formula  symmetry  theory  shear modulus [GPa]  Young's modulus (Y) [GPa]
LaPd4Y  F-43m  r²SCAN  36  99